First-principles data

Q: What does PET-OMAD-S (machine-learned potential) give for a B$_{\mathrm{C}}$ center (next to 6 Ti) in C2 Ta1 Ti3 (R$\bar{3}$m) (1 in every 8 substituted)?
A: The substitution energy E$_{sub}$ is 1.37 eV.

Q: What does PBEsol give for a Mn$_{\mathrm{Ni}}$ center (next to 2 Ag, 4 Cu, 4 Ni and 2 Sn) in Ag1 Cu4 Ni8 Sn3 (Pmmm) (1 in every 16 substituted)?
A: The substitution energy E$_{sub}$ is 0.59 eV.

Q: What does HSE06 give for a S$_{\mathrm{As}}$ center (site 4 of 4) in Al7 As4 P3 (P1) (1 in every 8 substituted)?
A: The substitution energy E$_{sub}$ is 0.47 eV.

Task: estimate the HSE06 result for a Mo$_{\mathrm{Zr}}$ center (site 2 of 2) in Hf1 N4 Sr1 Zr2 (R3m) (1 in every 8 substituted) (remark: doubtful: it includes the strain energy of another functional's geometry).
Answer: substitution energy E$_{sub}$ 3.16 eV

Task: estimate the PBEsol result for an Ag$_{\mathrm{Zn}}$ center in Pd1 Pt2 Zn4 (I4/mmm) (1 in every 16 substituted).
Answer: substitution energy E$_{sub}$ 0.81 eV

Task: estimate the r2SCAN result for a Cu$_{\mathrm{Rh}}$ center in Co1 Rh4 V4 (I4/mmm) (1 in every 12 substituted).
Answer: substitution energy E$_{sub}$ 1.03 eV

Q: What does MACE-MPA-0 (machine-learned potential) give for a Ga$_{\mathrm{Al}}$ center (4-fold site) in Al5 Ba5 In1 (P$\bar{6}$m2) (1 in every 15 substituted)?
A: The substitution energy E$_{sub}$ is -0.26 eV.

Task: estimate the HSE06 result for Sn substituting for Al in YAlGeO5 (Pbam) (1 in 4) (remark: doubtful: it includes the strain energy of another functional's geometry).
Answer: substitution energy E$_{sub}$ 7.68 eV

Q: What does PBEsol give for a Te$_{\mathrm{Cl}}$ center in Cl6 K1 Rb2 Rh1 (P$\bar{3}$m1) (1 in every 18 substituted)?
A: The substitution energy E$_{sub}$ is 2.69 eV.

Q: What does HSE06 give for a Pb$_{\mathrm{In}}$ center in In1 Mn1 Rh2 (Fm$\bar{3}$m) (1 in every 8 substituted) (remark: not the ground state)?
A: The substitution energy E$_{sub}$ is 0.39 eV.

Task: estimate the vdW-DF-cx result for a Zn$_{\mathrm{Sn}}$ center (site 2 of 3) in Ga1 La4 Sn3 (Pmm2) (1 in every 12 substituted) (remark: doubtful: it includes the strain energy of another functional's geometry).
Answer: substitution energy E$_{sub}$ 1.66 eV

Q: What does r2SCAN give for Li substituting for Zn in AuCu2Zn (P4/mmm) (1 in 8)?
A: The substitution energy E$_{sub}$ is -0.33 eV.

Q: What does PET-OMAD-S (machine-learned potential) give for a La$_{\mathrm{Sr}}$ center in Ca2 Ga2 Sr1 (P4/mbm) (1 in every 6 substituted)?
A: The substitution energy E$_{sub}$ is -0.19 eV.

Task: estimate the r2SCAN result for a Zn$_{\mathrm{Si}}$ center in Ag1 Cu1 Si2 Sr1 (I$\bar{4}$m2) (1 in every 10 substituted).
Answer: substitution energy E$_{sub}$ 0.50 eV

Q: What does HSE06 give for a Sn$_{\mathrm{Si}}$ center (site 2 of 2) in Pd$_{2}$Si (palladium silicide) (P31m) (1 in every 9 substituted)?
A: The substitution energy E$_{sub}$ is 0.36 eV.

Q: What does PBEsol give for a W$_{\mathrm{Ta}}$ center (15-fold site) in μ-Ta$_{7}$Ni$_{6}$ (1 in every 28 substituted)?
A: The substitution energy E$_{sub}$ is 0.47 eV.

Task: estimate the rMS-RPBEl result for P substituting for S (site 5 of 6) in WVS3Te (P3m1) (1 in 18) (remark: doubtful: it includes the strain energy of another functional's geometry).
Answer: substitution energy E$_{sub}$ 0.91 eV

Q: What does rMS-RPBEl give for an Ag$_{\mathrm{Pt}}$ center in Mg2 Pt1 Si1 Sr1 (I4mm) (1 in every 5 substituted) (remark: doubtful: it includes the strain energy of another functional's geometry)?
A: The substitution energy E$_{sub}$ is 1.24 eV.

Task: estimate the r2SCAN result for an Ag$_{\mathrm{Tl}}$ center in Li2 Tl1 (Cmcm) (1 in every 12 substituted).
Answer: substitution energy E$_{sub}$ 0.41 eV

Q: What does MS-PBEl give for a N$_{\mathrm{O}}$ center (site 2 of 2) in At1 Cs4 O5 (I4) (1 in every 15 substituted) (remark: doubtful: it includes the strain energy of another functional's geometry)?
A: The substitution energy E$_{sub}$ is 4.30 eV.

Q: What does MACE-MPA-0 (machine-learned potential) give for a Se$_{\mathrm{P}}$ center in ordered InP$_{0.4}$As$_{0.2}$Sb$_{0.4}$ (Cm) (1 in every 6 substituted)?
A: The substitution energy E$_{sub}$ is -0.39 eV.

Task: estimate the BEEF-vdW result for a Si$_{\mathrm{As}}$ center (next to 2 Ga and 2 In) in ordered In$_{0.75}$Ga$_{0.25}$As$_{0.75}$Sb$_{0.25}$ (Pmm2) (1 in every 12 substituted) (remark: doubtful).
Answer: substitution energy E$_{sub}$ 1.21 eV

Q: What does HSE06+D3(BJ) give for Sb substituting for Se (site 6 of 7) in Hf4Se7Te (P3m1) (1 in 21) (remark: doubtful: it includes the strain energy of another functional's geometry)?
A: The substitution energy E$_{sub}$ is 3.09 eV.

Q: What does r2SCAN+rVV10 give for a Tl$_{\mathrm{In}}$ center in ordered HfIrCoIn$_{0.5}$Ga$_{0.5}$ (P$\bar{4}$m2) (1 in every 4 substituted) (remark: doubtful: it includes the strain energy of another functional's geometry)?
A: The substitution energy E$_{sub}$ is 1.28 eV.